Task: estimate the AM05 result for the neutral La vacancy (VLa) in La₂MnZnN in P4/mmm (30-atom host supercell).
Answer: density of states within about 0.4 eV of the Fermi level 0.734 states/eV per atom, net spin moment of the cell 0.000 μB and largest spin moment on one atom 2.974 μB

Q: What does r2SCAN meta-GGA give for the (001) surface of Rh4Ni in I4/mmm (18.2 Å film)?
A: The density of states within about 0.2 eV of the Fermi level is 1.531 states/eV per atom.

Q: What does DFT (PBEsol) give for In on the Sb site (InSb) in Zr₆PtSb₂ in P31m (1 in every 12 substituted)?
A: The density of states within about 0.4 eV of the Fermi level is 0.776 states/eV per atom.

Q: What does r²SCAN+D3(BJ) give for P substituting for Se in KBiSeTe in R3m (1 in 7) (remark: doubtful: the moment doesn't fit the electron count, so bands are partly filled on this k-mesh)?
A: The net spin moment of the cell is 0.783 μB and the largest spin moment on one atom is 0.204 μB.

When Ag (Fm-3m) is measured, the mean surface energy is 1.1 J/m² (at the melting point).
Task: estimate the BLYP result for the hcp elemental silver (101̄1) surface (10.9 Å thick layer) (remark: doubtful: it includes the strain energy of another functional's geometry).
Answer: surface energy 0.53 J/m2

Task: estimate the HSE06 hybrid DFT result for the RhSn₄ (0 0 1) surface in I4₁/acd (17.4 Å thick layer) (remark: doubtful).
Answer: work function 4.43 eV

Q: What does DFT (PBEsol) give for Si on the Ge site (SiGe) in YPt₂Ge in Pnma (1 in every 8 substituted)?
A: The substitution energy is -0.63 eV.

Q: What does r2SCAN meta-GGA give for a neutral Al vacancy (next to 8 Al, 1 Nb and 3 Ti) in TiNbAl6 in C2/m (24-atom cell)?
A: The density of states within about 0.4 eV of the Fermi level is 0.447 states/eV per atom.

Q: What does HSE06 hybrid DFT give for C on the N site (CN) (site 2 of 8) in InAl₇N₈ in Pm (1 in every 16 substituted) (remark: doubtful: it includes the strain energy of another functional's geometry)?
A: The substitution energy is 4.87 eV.

Q: What does r2SCAN meta-GGA give for a neutral Ga vacancy (site 3 of 5) in Ba2CuGa7 in P4mm (30-atom cell)?
A: The mean outward shift of the defect site's first shell of neighbours is -0.039 Å and the largest shift of a host atom is 0.239 Å.

Q: What does DFT (PBEsol) give for the Zr₂IrP (0 1 0) surface in P2₁/m (5.7 Å thick layer)?
A: The work function is 3.74 eV.

Q: What does r2SCAN meta-GGA give for Ti₂N₂S in Cmc2₁?
A: The formation energy is -1.47 eV/atom.

Q: What does HSE06+D3(BJ) give for Sb substituting for Te (site 2 of 2) in Mo4S5SeTe2 in Pm (1 in 4)?
A: The computed widest gap near the Fermi level is 0.626 eV and the computed gap between filled and empty levels is 0.000 eV.

Task: estimate the HISS result for the Sc₅In₂Al (1 0 0) surface in I4/mmm (4.5 Å thick layer).
Answer: density of states within about 0.2 eV of the Fermi level 0.466 states/eV per atom

Task: estimate the HSE06 hybrid DFT result for the MgNi (101̄0) surface in P6₃/mmc (12.9 Å thick layer).
Answer: density of states within about 0.2 eV of the Fermi level 0.389 states/eV per atom

Task: estimate the DFT (PBEsol) result for the Nb₄Mn₅Al (1 1 0) surface in P4/mmm (8.6 Å thick layer).
Answer: mean distance to the nearest neighbour 2.525 Å, distance between the film's outermost nuclei 6.852 Å and shortest distance between two atoms 2.472 Å